First-principles data

Sc2Mg2Ag2CdTl (space group P-4m2)
functional: r²SCAN
total DOS at the Fermi energy calculated with SOC: 0.32 per eV per atom

Ta2NiAu (space group P4mm)
functional: r²SCAN
total DOS at the Fermi energy calculated with SOC: 0.63 per eV per atom

monoclinic Bi$_{2}$In$_{2}$Au$_{2}$Rh (space group C2/m, monoclinic)
functional: r²SCAN
total DOS at the Fermi energy calculated with SOC: 0.41 per eV per atom

monoclinic CuPt$_{2}$Rh$_{3}$ (space group C2/m, monoclinic)
functional: r²SCAN
total DOS at the Fermi energy calculated with SOC: 1.19 per eV per atom
atomization energy per atom with SOC: 5.01 eV/atom

orthorhombic SnAuCu$_{14}$ (space group Amm2, orthorhombic)
functional: r²SCAN
total DOS at the Fermi energy calculated with SOC: 0.33 per eV per atom

rhombohedral Co$_{6}$Nb$_{5}$Ta$_{2}$ (space group R$\bar{3}$m, rhombohedral)
functional: r²SCAN
total DOS at the Fermi energy calculated with SOC: 0.90 per eV per atom
atomization energy per atom with SOC: 5.84 eV/atom

monoclinic SnIn$_{3}$Ir$_{2}$Ba$_{2}$ (space group Cm, monoclinic)
functional: r²SCAN
total DOS at the Fermi energy calculated with SOC: 0.46 per eV per atom

tetragonal In$_{3}$Pt$_{12}$Hf (space group P4/mmm, tetragonal)
functional: r²SCAN
total DOS at the Fermi energy calculated with SOC: 0.56 per eV per atom